rutile-phase TiO2 containing 1 Mg in place of Ti and 1 vacant O site per 8 formula units, coherent epitaxial (101) film on IrO2, most stable of the arrangements tested, P1 structure, in the ideal rutile frame / r2SCAN+rVV10 (remark: not checked against measurements; for one orientation of the dopants; the film keeps a shear from its dopants' order) / a-axis lattice constant: 4.631 angstrom / lattice parameter b: 4.474 angstrom / c: 2.995 angstrom
ZB GaN containing 16.7% beryllium and 16.7% hafnium (cation basis), zero stress, one Ga32Be8Hf8N48 special quasirandom structure (SQS) / DFT-LDA (remark: not checked against measurements) / a-axis lattice constant: 4.447 angstrom
zincblende AlN containing substitutional Ti (2.08 at.%, cation basis) and C (2.08 at.%, anion basis), zero stress, one Al47TiCN47 special quasirandom structure (SQS) / r²SCAN (remark: not checked against measurements) / a-axis lattice constant: 4.379 angstrom
zinc blende ZnO with Na on 4.17% of the cation sites and Al on 4.17% of the cation sites, stress-free, one quasi-random Zn44Na2Al2O48 cell / GGA-PBEsol (remark: not checked against measurements) / a-axis lattice constant: 4.554 angstrom
In/Gd co-substituted AlN in the layered hexagonal phase, kept flat, with cation-site fractions of 8.33% and 8.33%, respectively, zero stress, one Al40In4Gd4N48 special quasirandom structure (SQS) / GGA-PBEsol (remark: not checked against measurements) / a-axis lattice constant: 3.395 angstrom / lattice parameter c: 4.350 angstrom
Ga/La co-substituted AlN in the layered hexagonal phase, kept flat, with cation-site fractions of 16.7% and 16.7%, respectively, zero stress, one Al32Ga8La8N48 special quasirandom structure (SQS) / GGA-PBEsol (remark: not checked against measurements) / a-axis lattice constant: 3.469 angstrom / lattice parameter c: 4.486 angstrom
B/Y co-substituted AlN in the layered hexagonal phase, kept flat, with cation-site fractions of 8.33% and 8.33%, respectively, zero stress, one Al40B4Y4N48 special quasirandom structure (SQS) / r2SCAN+rVV10 (remark: not checked against measurements) / a-axis lattice constant: 3.305 angstrom / lattice parameter c: 4.295 angstrom
zinc blende GaN with Mg on 25% of the cation sites and W on 8.33% of the cation sites, stress-free, one quasi-random Ga32Mg12W4N48 cell / r2SCAN+rVV10 (remark: not checked against measurements) / a-axis lattice constant: 4.567 angstrom
rock salt Zn0.67Mg0.33O with uncompensated vacancies on 4.17% of the O sites, zero stress, one Zn32Mg16O46 special quasirandom structure (SQS) / r2SCAN+rVV10 (remark: not checked against measurements) / a-axis lattice constant: 4.228 angstrom
zinc-blende-type Zn0.67Mg0.33O alloyed with Si, with cation-site fractions of 4.17% Si and 4.17% compensating vacancies, zero stress, one Zn28Mg16Si2O48 special quasirandom structure (SQS) / r²SCAN (remark: not checked against measurements) / a-axis lattice constant: 4.551 angstrom
ZB AlN containing 12.5% beryllium and 12.5% germanium (cation basis), zero stress, one Al36Be6Ge6N48 special quasirandom structure (SQS) / GGA-PBEsol (remark: not checked against measurements) / a-axis lattice constant: 4.339 angstrom
Li/Si co-doped rocksalt GaN with 12.5% Li and 25% Si on the cation sites, zero stress, one Ga30Si12Li6N48 special quasirandom structure (SQS) / GGA-PBEsol (remark: not checked against measurements) / a-axis lattice constant: 4.162 angstrom
rock salt AlN with Be on 8.33% of the cation sites and Zr on 8.33% of the cation sites, stress-free, one quasi-random Al40Be4Zr4N48 cell / r2SCAN+rVV10 (remark: not checked against measurements) / a-axis lattice constant: 4.097 angstrom
SrZrO3 perovskite with 1 Zr on Sr sites and 1 strontium vacancy per 8 f.u., energetically lowest arrangement found, zero-stress geometry, Pmm2, pseudocubic a ≤ b ≤ c (a shortest, c longest) / DFT-LDA (remark: not checked against measurements) / a-axis lattice constant: 3.993 angstrom / lattice parameter b: 4.035 angstrom / c: 4.060 angstrom / formula-unit volume: 65.42 Å³ / mean octahedron–anion–octahedron bond angle: 151.9 degrees
rock salt Zn0.67Mg0.33O with In on 12.5% of the cation sites and compensating vacancies on 6.25% of the cation sites, stress-free, one quasi-random Zn23Mg16In6O48 cell / r²SCAN (remark: not checked against measurements) / a-axis lattice constant: 4.302 angstrom
perovskite BaZrO3 with 1 In and 1 Ta both substituting for Zr per 8 formula units, most stable configuration found, fully relaxed, P-1 symmetry, pseudocubic a ≤ b ≤ c / GGA-PBEsol (remark: not checked against measurements; its symmetry isn't settled) / a-axis lattice constant: 4.160 angstrom / lattice parameter b: 4.173 angstrom / c: 4.174 angstrom / formula-unit volume: 72.45 Å³ / mean octahedron–anion–octahedron bond angle: 172.9 degrees / largest departure of a unit-cell angle from 90°: 0.1 degrees
layered hexagonal (held flat) Al0.67Sc0.33N with Mg on 4.17% of the cation sites and Hf on 4.17% of the cation sites, stress-free, one quasi-random Al28Sc16Hf2Mg2N48 cell / GGA-PBEsol (remark: not checked against measurements) / a-axis lattice constant: 3.464 angstrom / lattice parameter c: 4.302 angstrom
SrTiO3 (perovskite, 8 f.u. cell, 1 Bi in place of Sr, 1 Sc in place of Ti), one quasi-random cell, stress-free, space group R3, pseudocubic axes a ≤ b ≤ c / r2SCAN+rVV10 (remark: not checked against measurements) / a-axis lattice constant: 3.926 angstrom / lattice parameter b: 3.926 angstrom / c: 3.926 angstrom / formula-unit volume: 60.50 Å³ / mean octahedron–anion–octahedron bond angle: 165.2 degrees / largest departure of a unit-cell angle from 90°: 0.1 degrees
perovskite SrZrO3 with 1 substitutional Y_Zr and 1 interstitial H in 8 formula units, most favorable arrangement found, cell and ions relaxed, space group P1, referred to pseudo-cubic axes a ≤ b ≤ c / DFT-LDA (remark: not checked against measurements) / a-axis lattice constant: 4.046 angstrom / lattice parameter b: 4.073 angstrom / c: 4.115 angstrom / formula-unit volume: 67.80 Å³ / mean octahedron–anion–octahedron bond angle: 152.3 degrees / largest departure of a unit-cell angle from 90°: 0.7 degrees
zinc blende AlN with Ca on 2.08% of the cation sites and O on 2.08% of the anion sites, stress-free, one quasi-random Al47CaN47O cell / DFT-LDA (remark: not checked against measurements) / a-axis lattice constant: 4.357 angstrom
CaTiO3 (perovskite, 8 f.u. cell, 1 Zn in place of Ti, 2 La in place of Ca), most favorable arrangement found, cell and ions relaxed, space group P1, referred to pseudo-cubic axes a ≤ b ≤ c / GGA-PBEsol (remark: not checked against measurements) / a-axis lattice constant: 3.831 angstrom / lattice parameter b: 3.845 angstrom / c: 3.858 angstrom / formula-unit volume: 56.83 Å³
layered h-AlN (constrained flat) doped with 8.33 cat.% Ti and with C on 8.33% of the anion sites, zero stress, one Al44Ti4C4N44 special quasirandom structure (SQS) / r²SCAN (remark: not checked against measurements) / a-axis lattice constant: 3.319 angstrom / lattice parameter c: 4.176 angstrom
Li/Ta co-substituted GaN in the layered hexagonal phase, kept flat, with cation-site fractions of 8.33% and 8.33%, respectively, zero stress, one Ga40Li4Ta4N48 special quasirandom structure (SQS) / GGA-PBEsol (remark: not checked against measurements) / a-axis lattice constant: 3.339 angstrom / lattice parameter c: 4.665 angstrom
polar o-Hf0.25Zr0.75O2 with 6.25% of the cations replaced by Ca and 3.12% of the O sites left vacant as compensation, zero stress, one Zr23Hf7Ca2O62 special quasirandom structure (SQS) / r²SCAN (remark: not checked against measurements) / a-axis lattice constant: 5.283 angstrom / lattice constant b: 5.067 angstrom / lattice parameter c: 5.129 angstrom
layered hexagonal (held flat) GaN with Mg on 8.33% of the cation sites and Ti on 8.33% of the cation sites, clamped to the wurtzite phase's (0001) plane at +2% biaxial strain, one quasi-random Ga40Mg4Ti4N48 cell / DFT-LDA (remark: not checked against measurements) / a-axis lattice constant: 3.243 angstrom / lattice parameter c: 4.713 angstrom
WC (P-6m2), structure type WC, constant isotropic pressure p = 4 GPa / r²SCAN / cell parameter a: 2.902 angstrom / c: 2.828 angstrom [measured: WC (hexagonal, P-6m2) at ambient pressure: a = 2.91, c = 2.84 Å]
rock salt Zn0.67Mg0.33O with Se on 8.33% of the anion sites, stress-free, one quasi-random Zn32Mg16O44Se4 cell / r2SCAN+rVV10 (remark: not checked against measurements) / a-axis lattice constant: 4.367 angstrom
perovskite BaTiO3 with 1 Ga and 1 Ta both substituting for Ti per 8 formula units, most stable configuration found, fully relaxed, monoclinic Cm, pseudocubic a ≤ b ≤ c / r2SCAN+rVV10 (remark: not checked against measurements) / a-axis lattice constant: 3.999 angstrom / lattice parameter b: 3.999 angstrom / c: 4.031 angstrom / formula-unit volume: 64.46 Å³ / mean octahedron–anion–octahedron bond angle: 174.6 degrees / largest departure of a unit-cell angle from 90°: 0.1 degrees
polar Pca2₁ phase of HfO2 with 6.25 cat.% Sc and 6.25 cat.% V, zero stress, one Hf28Sc2V2O64 special quasirandom structure (SQS) / GGA-PBEsol (remark: not checked against measurements) / a-axis lattice constant: 5.244 angstrom / lattice constant b: 4.992 angstrom / lattice parameter c: 5.037 angstrom
Zn0.67Mg0.33O, layered hexagonal, buckling suppressed by constraint, Sn dopant on 4.17% and compensating V_cation on 4.17% of cation sites, zero stress, one Zn28Mg16Sn2O48 special quasirandom structure (SQS) / r2SCAN+rVV10 (remark: not checked against measurements) / a-axis lattice constant: 3.449 angstrom / lattice parameter c: 4.359 angstrom
anatase TiO2 with 3 P for Ti and 1 Li for Ti in 16 formula units, lowest arrangement found, stress-free, space group P1, the ideal anatase cell's axes a ≤ b / GGA-PBEsol (remark: not checked against measurements) / a-axis lattice constant: 3.755 angstrom / lattice parameter b: 3.799 angstrom / c: 9.973 angstrom / formula-unit volume: 35.51 Å³ / largest departure of a unit-cell angle from 90°: 3.1 degrees
layered hexagonal (held flat) AlN with Mg on 25% of the cation sites and Hf on 25% of the cation sites, with the dopants filling adjacent basal planes in turn, stress-free, Al24Mg12Hf12N48 cell / r2SCAN+rVV10 (remark: not checked against measurements) / a-axis lattice constant: 3.533 angstrom / lattice parameter c: 4.246 angstrom